Calculated properties

formula & space group & method & formation energy per atom [eV/atom] \\
\hline
Ca$_2$Mg$_{17}$ intermetallic & R$\bar{3}$m & PBEsol & -0.02 \\